Calculations on an F atom (in F3Si; bonded to Si; one of 3 alike) of reacted SiF4 (split into F3Si (on O) and F (on In)) on clean bixbyite In2O3(111) surface (surface concentration Γ = 0.56 nm⁻²) with HSE06 ΔSCF on r2SCAN+rVV10 geometries (remark: not checked against measurements; other products may be lower) yield a core-level F 1s binding-energy shift (relative to F bonded to Si in gaseous SiF4) of -2.37 eV.